Formula & Symmetry & Case & Method & Result \\
\hline
GaV$_{2}$C & P6$_{3}$/mmc & at 600 kelvin & DFT (r2SCAN) & cubic-to-harmonic force ratio in percent at classical thermal displacements 18; four-phonon percentage of the total scattering rate of heat-carrying phonons 11; coherence contribution to lattice thermal conductivity in percent 1 \\
Ca$_{3}$AsN & Pnma & at 300 kelvin & DFT (r2SCAN) & cubic-to-harmonic force ratio in percent at classical thermal displacements 15; four-phonon percentage of the total scattering rate of heat-carrying phonons 14; coherence contribution to lattice thermal conductivity in percent 17 \\
NbLa$_{2}$KO$_{6}$ & C2/m & at 600 kelvin & DFT (r2SCAN) & cubic-to-harmonic force ratio in percent at classical thermal displacements 21; four-phonon percentage of the total scattering rate of heat-carrying phonons 8; coherence contribution to lattice thermal conductivity in percent 27 \\
strontium zincate & Pnma & at 600 kelvin & DFT (r2SCAN) & cubic-to-harmonic force ratio in percent at classical thermal displacements 29; four-phonon percentage of the total scattering rate of heat-carrying phonons 11; coherence contribution to lattice thermal conductivity in percent 17 \\
In$_{2}$ZnTeSe$_{3}$ & P1 & at 600 kelvin & r2SCAN+rVV10 & cubic-to-harmonic force ratio in percent at classical thermal displacements 28; four-phonon percentage of the total scattering rate of heat-carrying phonons 18; coherence contribution to lattice thermal conductivity in percent 4 \\
In$_{2}$Zn$_{3}$Te$_{6}$ & R3 & at 300 kelvin & r2SCAN+rVV10 & cubic-to-harmonic force ratio in percent at classical thermal displacements 20; four-phonon percentage of the total scattering rate of heat-carrying phonons 10; coherence contribution to lattice thermal conductivity in percent 2 \\
GaTi$_{2}$N & P6$_{3}$/mmc & at 300 kelvin & DFT (r2SCAN) & cubic-to-harmonic force ratio in percent at classical thermal displacements 13; four-phonon percentage of the total scattering rate of heat-carrying phonons 5; coherence contribution to lattice thermal conductivity in percent 0.00 \\
Cr$_{4}$BaS$_{7}$ & P2$_{1}$/c & at 600 kelvin & DFT (r2SCAN) & cubic-to-harmonic force ratio in percent at classical thermal displacements 24; four-phonon percentage of the total scattering rate of heat-carrying phonons 23; coherence contribution to lattice thermal conductivity in percent 43 \\
CaSr$_{5}$O$_{6}$ & C2/m & at 300 kelvin & DFT (r2SCAN) & cubic-to-harmonic force ratio in percent at classical thermal displacements 15; four-phonon percentage of the total scattering rate of heat-carrying phonons 7 \\
KLaO2 & R-3m & at 300 K & DFT (r2SCAN) & cubic-to-harmonic force ratio in percent at classical thermal displacements 19; four-phonon percentage of the total scattering rate of heat-carrying phonons 10; coherence contribution to lattice thermal conductivity in percent 4 \\
SnAuLa & F$\bar{4}$3m & at 300 kelvin & DFT (r2SCAN) & cubic-to-harmonic force ratio in percent at classical thermal displacements 17; four-phonon percentage of the total scattering rate of heat-carrying phonons 14; coherence contribution to lattice thermal conductivity in percent 2 \\
Sn$_{2}$Mg$_{2}$As$_{3}$P & C2 & at 300 kelvin & r2SCAN+rVV10 & cubic-to-harmonic force ratio in percent at classical thermal displacements 19; four-phonon percentage of the total scattering rate of heat-carrying phonons 9; coherence contribution to lattice thermal conductivity in percent 1 \\
ZrS2 & P63mc & at 300 K & r2SCAN+rVV10 & cubic-to-harmonic force ratio in percent at classical thermal displacements 17; four-phonon percentage of the total scattering rate of heat-carrying phonons 8; coherence contribution to lattice thermal conductivity in percent 1 \\
TiGeSi & C2/c & at 300 kelvin & DFT (r2SCAN) & cubic-to-harmonic force ratio in percent at classical thermal displacements 15; four-phonon percentage of the total scattering rate of heat-carrying phonons 6; coherence contribution to lattice thermal conductivity in percent 1 \\
Ga$_{5}$Mn$_{2}$ & P4/mbm & at 600 kelvin & DFT (r2SCAN) & cubic-to-harmonic force ratio in percent at classical thermal displacements 29; four-phonon percentage of the total scattering rate of heat-carrying phonons 19; coherence contribution to lattice thermal conductivity in percent 15 \\
Al$_{5}$As$_{3}$S$_{3}$ & Pmm2 & at 300 kelvin & DFT (r2SCAN) & cubic-to-harmonic force ratio in percent at classical thermal displacements 17; four-phonon percentage of the total scattering rate of heat-carrying phonons 11; coherence contribution to lattice thermal conductivity in percent 0.00 \\